Calculated properties

WC predicts that TiNi₂Al (#194) has a density of states within about 0.2 eV of the Fermi level of 0.714 states/eV per atom.